Calculated properties

[HSE06] P2O2Te (space group I4/mmm): calculated electronic band gap = 0.0 eV
[PBEsol] BaSrZrMnO6 (space group F-43m), ↑↑ spin arrangement: calculated electronic band gap = 1.3 eV
[r²SCAN] AlB2-type TaB2 (space group P6/mmm), -1.5% uniaxial strain along [0001]: calculated electronic band gap = 0.0 eV; vs experiment: unstrained TaB2 (P6/mmm): band gap = 0 eV (metallic, no gap)
[vdW-DF-cx] ScAsO4 (scandium arsenate) (space group P2_1/c): calculated electronic band gap = 1.9 eV
[ωB97X] Hf2SiGeO8 (space group I-4m2): calculated electronic band gap = 12.2 eV
[HSEsol] Cu2InGaS4 (space group I-42m), under 1.5 GPa pressure: calculated electronic band gap = 1.5 eV
[vdW-DF] Ti3CoNi2Si3 (space group P3m1): calculated electronic band gap = 0.0 eV
[rSCAN] Pb2CdS3 (space group I4/mmm): calculated electronic band gap = 0.5 eV
[optB86b-vdW] ordered PdSe0.5S1.5 (space group P2_1), biaxially strained by -0.8% in the (001) plane (remark: doubtful: the gap is so narrow that the bands may be crossed or inverted): calculated electronic band gap = 0.0 eV
[evGW0@r2SCAN] InSc2Al4N7 (space group R3m), biaxially strained by -2% in the (0001) plane: calculated electronic band gap = 2.7 eV
[GW (G0W0 from HSE06)] scheelite-type barium molybdate: calculated electronic band gap = 7.0 eV; vs experiment: optical gap = 4.47 eV (scheelite, powder, ball-milled 30 min at 850 rpm, crystallite size 27 nm, UV-Vis absorption)
[HSE06] Gd2CN2O2 (space group P-3m1), -0.8% biaxial strain in the (0001) plane: calculated electronic band gap = 5.0 eV